We ran isotropic Eliashberg theory in r2SCAN on ScMo$_2$B$_6$ (space group R-3m) and found that its superconducting temperature by isotropic Eliashberg theory in r2SCAN is 7.1 K.